Formula  Symmetry  Theory  Magnetic moment [Bohr magnetons per atom]
LiPtAl₂  Fm3̄m  r2SCAN  0.00
double perovskite Ca₂ScNbO₆  -  r2SCAN  0.00
Cs₂AgSbBr₆ double perovskite  -  r2SCAN+rVV10  0.00
PbCO₃  R3m  r2SCAN+rVV10  0.00
Ta3MoB2  Fmm2  PBE  0.00
high-temperature Tl₃PbBr₅  -  r2SCAN+rVV10  0.00
GaSBr  P4₂  PBE  0.00
FeHPO₃  C2/m  r2SCAN+U  0.00